{"formula": "Al4HgAs4Se", "sg": "R3m", "case": "at the lattice parameters of HgGa4As4Se", "xc": "SCAN", "direction-averaged hole mass m_h (harmonic mean) [m_e]": 0.323}
{"formula": "C6H14P4O4Te2", "sg": "P-1", "case": "biaxially strained by +2.4% in the (001) plane", "xc": "TASK", "remark": "doubtful", "direction-averaged hole mass m_h (harmonic mean) [m_e]": 2.991}
{"formula": "AgCN", "sg": "R3m", "xc": "rev-vdW-DF2", "direction-averaged hole mass m_h (harmonic mean) [m_e]": 1.496}
{"formula": "AlAgBaF6", "sg": "P312", "case": "at 3 GPa", "xc": "PBEsol", "remark": "doubtful", "direction-averaged hole mass m_h (harmonic mean) [m_e]": 7.211}
{"formula": "VInO4", "sg": "I41/a", "case": "at the lattice parameters of ScVO4", "xc": "r2SCAN", "remark": "doubtful", "direction-averaged hole mass m_h (harmonic mean) [m_e]": 1.938}
{"formula": "Zn5SeTe4", "sg": "I-4", "xc": "r2SCAN", "direction-averaged hole mass m_h (harmonic mean) [m_e]": 0.239}
{"formula": "C9H5N", "sg": "P-1", "case": "at 4 GPa", "xc": "rVV10", "direction-averaged hole mass m_h (harmonic mean) [m_e]": 2.156}
{"formula": "Ba2YNbO6", "sg": "Fm-3m", "case": "+0.8% biaxial strain in the (001) plane", "xc": "r2SCAN", "remark": "doubtful", "direction-averaged hole mass m_h (harmonic mean) [m_e]": 1.464}
{"formula": "Hf2In4GeO12", "sg": "P1", "case": "at the lattice parameters of In4Hf2SnO12", "xc": "PBEsol", "remark": "doubtful", "direction-averaged hole mass m_h (harmonic mean) [m_e]": 5.295}
{"formula": "HfAg2SO6", "sg": "Fm-3m", "case": "at 2.5 GPa", "xc": "PBEsol", "remark": "doubtful", "direction-averaged hole mass m_h (harmonic mean) [m_e]": 2.901}
{"formula": "CuInC4N4", "sg": "P-43m", "xc": "LDA", "remark": "doubtful", "direction-averaged hole mass m_h (harmonic mean) [m_e]": 7.274}
{"formula": "Mg4RbSb3", "sg": "P4/mmm", "case": "uniaxially strained by -1% along [001]", "xc": "mTASK", "direction-averaged hole mass m_h (harmonic mean) [m_e]": 0.584}
{"formula": "double perovskite YbNaCs2Cl6", "xc": "PBEsol", "remark": "doubtful", "direction-averaged hole mass m_h (harmonic mean) [m_e]": 1.703}
{"formula": "SrBa2Li3AsSb2", "sg": "Amm2", "xc": "LDA", "direction-averaged hole mass m_h (harmonic mean) [m_e]": 0.220}
{"formula": "ZnCdMgSe3", "sg": "P63mc", "xc": "PBEsol+U", "direction-averaged hole mass m_h (harmonic mean) [m_e]": 0.341}
{"formula": "NbNaO3", "sg": "P4mm", "case": "+3.6% [001]/[110] shear strain", "xc": "HSE06", "remark": "doubtful", "direction-averaged hole mass m_h (harmonic mean) [m_e]": 1.486}
{"formula": "Zn4SSe3", "sg": "Pmm2", "xc": "LDA", "direction-averaged hole mass m_h (harmonic mean) [m_e]": 0.240}
{"formula": "CeCs2I6", "sg": "Fm-3m", "xc": "MS-B86bl", "remark": "doubtful", "direction-averaged hole mass m_h (harmonic mean) [m_e]": 1.583}
{"formula": "Sr4Si3O10", "sg": "I4/mmm", "xc": "r2SCAN", "direction-averaged hole mass m_h (harmonic mean) [m_e]": 1.130}
{"formula": "Al2InP2As", "sg": "P3m1", "xc": "r2SCAN", "direction-averaged hole mass m_h (harmonic mean) [m_e]": 0.295}
{"formula": "Yb2O2S", "sg": "P-3m1", "case": "at 6 GPa", "xc": "r2SCAN+rVV10", "remark": "4f levels left out", "direction-averaged hole mass m_h (harmonic mean) [m_e]": 0.885}
{"formula": "SrCaSn2O6", "sg": "Pmn21", "xc": "PBEsol", "direction-averaged hole mass m_h (harmonic mean) [m_e]": 2.593}
{"formula": "AuCa2O2Cl", "sg": "R-3m", "case": "biaxially strained by -2% in the (0001) plane", "xc": "HSE06", "remark": "doubtful", "direction-averaged hole mass m_h (harmonic mean) [m_e]": 2.707}
{"formula": "Nb2SrSe6", "sg": "P-31m", "xc": "LDA", "direction-averaged hole mass m_h (harmonic mean) [m_e]": 0.387}
{"formula": "CdCs2ClI3", "sg": "Immm", "xc": "PBEsol", "remark": "doubtful", "direction-averaged hole mass m_h (harmonic mean) [m_e]": 1.140}
{"formula": "La2ScInO6", "sg": "C2/m", "xc": "PBEsol", "remark": "doubtful", "direction-averaged hole mass m_h (harmonic mean) [m_e]": 1.859}
{"formula": "Al3N2As", "sg": "R32", "xc": "TASK", "direction-averaged hole mass m_h (harmonic mean) [m_e]": 1.833}
{"formula": "MgZnAsO4F", "sg": "C2/c", "xc": "PBEsol", "remark": "doubtful", "direction-averaged hole mass m_h (harmonic mean) [m_e]": 2.650}
{"formula": "SiH4", "sg": "C2/c", "case": "at 2 GPa", "xc": "r2SCAN-L", "direction-averaged hole mass m_h (harmonic mean) [m_e]": 1.093}
{"formula": "InScN2", "sg": "Cm", "xc": "LDA", "remark": "doubtful", "direction-averaged hole mass m_h (harmonic mean) [m_e]": 0.507}
{"formula": "AlInO3", "sg": "R3c", "case": "biaxially strained by -1% in the (0001) plane", "xc": "SCAN+rVV10", "direction-averaged hole mass m_h (harmonic mean) [m_e]": 2.297, "total energy per atom referenced to zero strain [meV per atom]": 3.769, "average in-plane stress (σ_xx + σ_yy)/2 (tensile > 0) [GPa]": -5.340}
{"formula": "BiSe2", "sg": "C2/m", "case": "uniaxially strained by -2.4% along [010]", "xc": "r2SCAN+D3(BJ)", "direction-averaged hole mass m_h (harmonic mean) [m_e]": 0.248, "total energy per atom referenced to zero strain [meV per atom]": 3.129, "stress along the uniaxial loading direction (positive for tension) [GPa]": -1.489}